Computed values

normal-density SiO2 continuous random network generated by bond switching, one CO2 molecule, site of lowest insertion energy in one supercell, nearest atom of the unperturbed glass 2.85 Å from its center, tightest contact C–O 2.87 Å by rev-vdW-DF2 on r²SCAN+rVV10 geometries (remark: not checked against measurements; the glass is a bond-switching model) => solution energy (from the free gas, negative if bound) -0.37 eV
amorphous Ga-Zn oxide (Ga:Zn = 1:1), O atom (bonded to 2 Ga and 1 Zn; 2.01 Å from the defect) at an O vacancy (charge +2; the missing O was bonded to 1 Ga and 3 Zn; nearest metals Ga at 2.1 Å, Zn at 2.2 Å, Zn at 2.2 Å, Zn at 2.2 Å and Ga at 3.0 Å) by DFT (r2SCAN) (remark: not checked against measurements; a learned potential made the glass; includes a lasting rearrangement of the glass; without the cell's charged background, about 0.2 eV higher per unit of positive charge; with the core hole its sign may differ) => initial-state O 1s binding-energy shift (relative to its element's mean in the defect-free film) 0.40 eV, initial-state O 1s binding-energy shift (relative to the same atom without the defect) 0.41 eV
the aqueous conversion of [Co(NH3)(OH)(H2O)4]⁺ (octahedral, quartet) to [Co(NH3)(OH)(H2O)2]⁺ (tetrahedral, quartet), balanced by liquid water by r²SCAN-D4/SMD//B3LYP-D4 with no outer waters (remark: not checked against measurements; a structure keeps a stray imaginary mode) => standard Gibbs energy change at 25 °C 6.0 kJ/mol
bare Cu(111) slab, surface Cu atom (bonded to 9 Cu, and to Cl of the adsorbate; level with the adsorbate-free surface's top heavy atom; one of 4 alike) beside reacted POCl3 (split into Cl2OP (on Cu) and Cl (on Cu)), 1.14 nm⁻² coverage by RPBE ΔSCF on r²SCAN+rVV10 geometries (remark: its lab check passed, but had no case like this; other products may be lower) => core-level Cu 2p3/2 binding energy (from the Fermi level, calibrated to one measured line) 932.60 eV, core-level Cu 2p3/2 binding-energy shift (relative to the substrate's own line) -0.21 eV
cubic Si (space group Fd-3m), Si-site B at a perfect (undissociated) screw dislocation, Burgers vector 1/2⟨110⟩, line along ⟨110⟩, core structure: glide set, reconstructed with a double period, one defect per 15.4 Å of line by DFT (r2SCAN) (remark: this method missed its lab check) => binding energy to the dislocation (positive if they attract, Fermi level 0.21 eV above the valence band) 0.07 eV, binding energy to the dislocation (positive if they attract, Fermi level 0.57 eV above the valence band) 0.07 eV
Cl on O's site in amorphous In-Ga oxide (In:Ga = 3:1), at an O site originally bonded to Ga at 1.89 Å, Ga at 1.98 Å, In at 2.15 Å, In at 2.45 Å by DD-PBE0 (remark: a learned potential made the glass; not checked against measurements; one site in one model) => reaction energy of filling the O vacancy (negative if favourable) (from ½Cl2, charge 0 when empty and +1 when filled, Fermi level at the conduction band minimum) -1.59 eV, reaction energy of filling the O vacancy (negative if favourable) (from ½Cl2, charge +2 when empty and +1 when filled, Fermi level at the conduction band minimum) -0.59 eV
gas-phase reaction Ru(C2H4)(CO)4 → Ru(CO)4 + C2H4 by PBE0-D3(BJ) => Ru-C distance to the leaving ligand in the reactant 2.217 Å, total Wiberg-Mayer bond order to the leaving ligand 0.85, Bader charge on the leaving ligand in the reactant -0.18 e, electronic dissociation energy to unrelaxed fragments 238 kJ/mol
amorphous In-Ga-O with In:Ga = 2:1, Ga atom (bonded to 5 O; 3.27 Å from the defect) at interstitial H (charge -1; as a hydroxyl; nearest metals In at 2.4 Å, In at 2.5 Å, In at 2.6 Å, Ga at 2.8 Å and In at 3.1 Å) by HSE06 on r²SCAN geometries (remark: such values missed their lab check; a learned potential made the glass; the structure isn't a minimum in HSE06; it may ionize in a larger cell; metals trap two of the electrons, and in HSE06 such forms are almost never as stable as charge +1) => quadrupole coupling C_Q of ⁷¹Ga 26.5 MHz
the reaction SiCl2* → SiCl* + Cl* on Rh(111) precovered with 15.9 Si per nm², 1.01 nm² cell by RPBE//rev-vdW-DF2 => activation barrier from the adsorbed reactant 0.46 eV, reverse activation barrier from the separately adsorbed products 0.24 eV, energy of the transition state relative to the gas-phase reactant -0.66 eV, energy of the transition state less that on the clean surface, both relative to the gas 1.71 eV
clean TiO2(110) (rutile), reaction Ti(CH3COO)2* + CH3COOH(g) → Ti(CH3COO)3* + H* (on O) at a top Ti atom (originally bonded to 5 O), periodic surface cell, 1.15 nm² in area by ωB97M-V//r²SCAN+rVV10 (remark: not checked against measurements; a state may be metastable; sensitive to the slab's thickness) => reaction energy of the ligand's uptake -0.64 eV
tetragonal MoSi2 (space group I4/mmm), freestanding 1.17 nm (001) film, 9 atomic planes, Si termination top and bottom, bulk-truncated d12(Si–Mo) = 1.29 Å, 300 K, I ∥ [010] by PBEsol + non-self-consistent spin-orbit coupling on rescaled r²SCAN geometries (remark: not checked against measurements) => ballistic conductance per width (Fermi level shifted by -0.2 eV) 6.61 G₀/nm, ballistic conductance per width (Fermi level shifted by -0.1 eV) 3.59 G₀/nm, ballistic conductance per width (Fermi level shifted by +0.1 eV) 5.00 G₀/nm, ballistic conductance per width (Fermi level shifted by +0.2 eV) 6.43 G₀/nm
Hf interstitial (Hf_i) near the interface, m-HfO2(001) on a-SiO2, 1.1 Å from interface 2 in a-SiO2, bonded to 5 O for q = +4 and to 6 O for q = -2 by hybrid DFT (HSE06) (remark: one site in one model; a metastable level; includes a wider rearrangement of the stack; the defect moves or rebonds away from this site; this method missed its lab check) => transition level above valence band of monoclinic HfO2 (-1/-2) 5.48 eV, transition level below conduction band of monoclinic HfO2 (-1/-2) 0.20 eV, transition level above valence band of amorphous SiO2 (-1/-2) 6.09 eV, transition level below conduction band of amorphous SiO2 (-1/-2) 1.38 eV
bare TiN(100), reaction [C5H7O2]* + WCl5 → Cl* + [C5H7O2]WCl4* at a full inhibitor layer of acetylacetone (enol) (bound by Hacac → C5H7O2* + ½ H2; 3.4 per nm²), 1.78 nm² cell by r²SCAN+rVV10 => reacting W-O distance at the transition state 2.51 Å, reacting Cl-Ti distance at the transition state 2.50 Å, reacting W-Cl distance at the transition state 2.66 Å
gaseous BrF2, name: bromine difluoride by ωB97X-D3(BJ) => zero-point energy 0.081 eV
Mo(C6H6)2 adsorbed on the clean β-Mo2N(001) surface, non-dissociative adsorption, θ = 0.69 nm⁻² by r²SCAN+rVV10 (remark: partly dissociated, with a bond stretched by over 18%; the surface is metastable, as it has a lower form) => shortest bond from adsorbate C to surface Mo 2.26 Å, shortest bond from adsorbate H to surface Mo 2.08 Å, shortest bond from adsorbate Mo to surface N 2.06 Å, largest change in Mo-C bond length on adsorption 0.953 Å, largest change in C-C bond length on adsorption 0.070 Å, largest change in C-H bond length on adsorption 0.059 Å
bare (010) face of beta-phase Ga2O3, reaction Ga(CF3COO)2* + CF3COOH(g) → Ga(CF3COO)3* + H* (on O) at a top Ga atom (originally bonded to 3 O), periodic surface cell, 1.37 nm² in area by HSE06-D3(BJ)//r²SCAN+rVV10 (remark: not checked against measurements; a state may be metastable; crowded by its periodic images; the surface is metastable, as it has a lower form) => reaction energy of the ligand's uptake -1.91 eV